Computed values

Rb₂Pt₃S₄ in Fmmm, Bi(S) center, 1 out of 16
functional: hybrid DFT (HSE06)
ΔE_sub: 2.17 eV